## reorganized form of the bare monoclinic HfO₂ (001) facet after removal of 5.7 O/nm² and addition of 2 F in place of each, A = 1.05 nm² per surface cell
r²SCAN+rVV10 results
E_VBM − E_vac for the upper half of the slab: -8.92 eV
vacuum-referenced CBM projected on the upper half of the slab: -3.88 eV

## gas-phase protolysis Rh(cod)Cp + CH3OH → Rh(CH3O)(cod) + CpH, cod: 1,5-cyclooctadiene
PW6B95-D3(BJ)//ωB97X-D3(BJ) results
remark: the same calculation in ωB97M-V missed its lab check on transition metals' reaction enthalpies
molar reaction enthalpy ΔrH at T = 298 K: 159.5 kJ/mol